Br-transfer step from adsorbed BH₂Br to the Mo(110) surface, BH₂Br* → BH₂* + Br* by r2SCAN+rVV10//rev-vdW-DF2 (remark: the same calculation in rev-vdW-DF2 missed its lab check; the saddle is mainly another motion than the bond's breaking) -> activation barrier from the adsorbed reactant 0.02 eV, energy of the transition state relative to the gas-phase reactant -3.17 eV